DFT results

- clean α-quartz SiO2(0001) with its dangling bonds closed by Si-O-Si linkages, reaction ZrCl4 → ZrCl3* + Cl* (dissociative adsorption), A_cell = 1.44 nm²: rev-vdW-DF2//r2SCAN+rVV10 (remark: r2SCAN+rVV10 missed its lab check on barriers; may be largely strain) activation energy from the adsorbed state 3.70 eV, saddle-point energy relative to the reactant asymptote 3.33 eV, overall Ea (max. rise from any state to a later state) 3.71 eV
- hydroxylated anatase TiO2(001) surface with a terminal OH density of 4.7 nm⁻², reaction O-H* + O-Ti(NEt2)3* → (O)2Ti(NEt2)2* + HNEt2 (later ligand exchange; following O-H* + Ti(NEt2)4 → O-Ti(NEt2)3* + HNEt2; the grafted Ti is bonded to one O of the surface), in-plane supercell area 1.28 nm²: RPBE//r2SCAN+rVV10 (remark: r2SCAN+rVV10 missed its lab check on barriers; may be largely strain; the forward barrier counts from a state in which a bond has already changed) activation barrier relative to an intermediate 0.39 eV, reverse activation energy from an intermediate 0.33 eV, max(Ej − Ei) over all states i and later states j of the reaction path, including the desorbed state 0.43 eV
- clean Ta(110), reaction ZnEt* → Zn* + Et* (further dissociation; following ZnEt2 → ZnEt* + Et*; the grafted Zn is bonded to three Ta of the surface), in-plane supercell area 1.23 nm²: rev-vdW-DF2//r2SCAN+rVV10 (remark: not checked against measurements) Ea 0.42 eV, reverse barrier height Eb,rev 0.65 eV
- bare InAs(110) surface, reaction SbH3(g) → SbH2* + H* (dissociative adsorption; SbH2 goes to the In atom and H to the As atom) at two bonded surface atoms (bare In and bare As), in-plane supercell area 1.57 nm²: rev-vdW-DF2//r2SCAN+rVV10 (remark: r2SCAN+rVV10 missed its lab check on barriers) activation energy from the adsorbed state 0.93 eV, ΔETS with reactants at infinite separation as reference 0.46 eV, reverse barrier height Eb,rev 0.93 eV
- (2×1)-reconstructed Si(100) surface with each dimer atom capped by a single F, etch step (*Si)2(*SiF)SiF + CF2(g) → (*Si)(*SiF)SiF-CF2-*Si (CF2 inserting into the Si-Si back bond), A_cell = 1.18 nm²: rev-vdW-DF2//r2SCAN+rVV10 (remark: r2SCAN+rVV10 missed its lab check on barriers; a barrierless path may exist; a lower path may exist) activation energy from the adsorbed state 0.17 eV, saddle-point energy relative to the separated-reactant asymptote -0.07 eV, back-reaction barrier 1.57 eV, overall reaction barrier, taken as the greatest climb from any state to one after it 0.17 eV
- H-covered Ge(110) with one adatom bound to each topmost Ge, etch step (*Ge)(*GeH)GeF2 + H2O(g) → (*GeH)GeF2(OH) + *GeH (H2O breaking the Ge-Ge back bond; once the site has reacted with 1 HF), A_cell = 1.36 nm²: HSE06-D3(BJ)//r2SCAN+rVV10 with a ωB97M-V cluster correction (remark: r2SCAN+rVV10 missed its lab check on barriers; a higher saddle may lie on the way; the saddle covers only part of the step) activation energy from the adsorbed state 1.14 eV, saddle-point energy relative to the separated-reactant asymptote 0.95 eV, back-reaction barrier 1.25 eV, overall reaction barrier, taken as the greatest climb from any state to one after it 1.14 eV
- fluorinated m-ZrO2(-111) with F density 18.0 nm⁻², etch step *ZrF4 + HCl(g) → *ZrF4-Cl + H (on 1 O), where Cl is shared with Zr (HCl splitting its H-Cl bond), initial Zr coordination: O at 1.97, O at 1.99, O at 2.24, F at 2.02, F at 2.07, F at 2.16, F at 2.36 Å, lateral cell area 1.33 nm²: RPBE//r2SCAN+rVV10 (remark: not checked against measurements; a lower path may exist; the saddle may be that of another motion; the surface is metastable, as it has a lower form) activation energy from the adsorbed state 2.03 eV, saddle-point energy relative to the separated-reactant asymptote 2.25 eV, overall reaction barrier, taken as the greatest climb from any state to one after it 2.26 eV
- β-Si3N4(0001) with 6.0 F and 6.0 NH per nm², ligand transfer F* + Hhfac → hfac* + HF, which hands hfac to a top Si atom (originally bonded to 3 N and 1 F), 1.50 nm² cell: RPBE//r2SCAN+rVV10 (remark: r2SCAN+rVV10 missed its lab check on barriers) activation energy from the adsorbed state 2.61 eV, saddle-point energy relative to the separated reactants 2.93 eV, activation energy of the reverse reaction, measured from the adsorbed products 1.27 eV, largest cumulative energy rise from any state to a later one on the reaction and desorption pathway 2.93 eV
- H/Si(001)-(2×1) surface, reaction Ga(CH3)3(g) + H* → Ga(CH3)2* + CH4(g) (exchange with a surface group; the two bonds swap partners) at a surface Ge atom next to Si, A_cell = 2.36 nm²: HSE06-D3(BJ)//r2SCAN+rVV10 (remark: not checked against measurements) activation energy from the adsorbed state 0.90 eV, saddle-point energy relative to the reactant asymptote 0.36 eV, reverse barrier height measured from the adsorbed product state 1.78 eV, overall barrier Eb (biggest climb from any state to a downstream state, up to and including desorption) 0.90 eV
- hydroxylated α-Al2O3(0001) with 15.3 bridging OH per nm², reaction O-H* + Si3H8 → O-SiH2(SiH3)* + SiH4 (first ligand exchange), A_cell = 1.37 nm²: rev-vdW-DF2//r2SCAN+rVV10 (remark: r2SCAN+rVV10 missed its lab check on barriers) activation energy from the adsorbed state 1.46 eV, saddle-point energy relative to the reactant asymptote 0.96 eV, reverse barrier height measured from the adsorbed product state 0.88 eV, overall barrier Eb (biggest climb from any state to a downstream state, up to and including desorption) 1.46 eV
- amorphous Si2N2O, reaction Si-N + H2S → Si-SH + H-N of one molecule with one Si-N bond, at the bond with the lowest transition state found: PBE0-D3(BJ) on r2SCAN+rVV10 geometries (remark: barely checked against measurements; a learned potential made the glass; probably about 0.2 eV too low, to judge by coupled cluster on molecules; the attacked bond doesn't fully break) ΔE‡ relative to the molecule's lowest minimum beside the bond 0.89 eV
- TiN(100) clean surface, reaction Zr(NMe2)4 → Zr(NMe2)3* + NMe2* (dissociative adsorption), in-plane supercell area 1.16 nm²: rev-vdW-DF2//r2SCAN+rVV10 (remark: r2SCAN+rVV10 missed its lab check on barriers; crowded by its periodic images; its electronic state is in doubt) activation energy from the adsorbed state 1.10 eV, ΔETS with reactants at infinite separation as reference -1.57 eV, reverse barrier height Eb,rev 0.61 eV, effective energy barrier (largest climb from any state to any later state on the path) 1.10 eV
- amorphous InGaZnO4 with 6.9 OH per nm², reaction O-MoF5* + H2O → O-MoF4(OH)* + HF (co-reactant's ligand exchange; following O-H* + MoF6 → O-MoF5* + HF; the grafted Mo is bonded to one O and one OH of the surface), 1.16 nm² cell: RPBE//r2SCAN+rVV10 (remark: r2SCAN+rVV10 missed its lab check on barriers; a higher saddle may lie on the way; one patch of a glass that a learned potential made; the saddle may be that of another motion) activation barrier, largest rise from a minimum to a saddle -0.12 eV, ΔETS with reactants at infinite separation as reference -0.28 eV, E_rev‡, largest minimum-to-saddle rise 0.42 eV, max(Ej − Ei) over all states i and later states j of the reaction path, including the desorbed state 0.68 eV
- H-passivated InN(0001), reaction GeH4(g) + H* → GeH3* + H2(g) (exchange with a surface group; the molecule's H atom bonds to the surface group's H atom, and the rest of the molecule stays on the surface) at a surface In atom, 0.75 ML H coverage, 1.30 nm² surface cell: HSE06-D3(BJ)//r2SCAN+rVV10 (remark: not checked against measurements) activation energy from the adsorbed state 0.83 eV, ΔETS with reactants at infinite separation as reference 0.19 eV, reverse reaction barrier relative to the adsorbed product state 0.94 eV
- pristine GaAs(110), etch step (*As)2(*AsCl)GaCl → the surface without it + GaCl(g) (GaCl leaving; once the site has reacted with 1 Cl2), A_cell = 1.35 nm²: r2SCAN+rVV10 (remark: not checked against measurements; a spin crossing wasn't calculated; a structure isn't fully relaxed; it's only for a move to another site; the saddle may be that of another motion) Ea 2.50 eV, activation energy of the reverse reaction starting from the adsorbed products 0.93 eV
- ZnF2(110), ligand transfer F* + AlCl3 → Cl* + AlFCl2, which hands Cl to a top Zn atom (originally bonded to 5 F), 1.65 nm² cell: ωB97M-V//r2SCAN+rVV10 (remark: r2SCAN+rVV10 missed its lab check on barriers; no saddle was found) activation energy from the adsorbed state 2.30 eV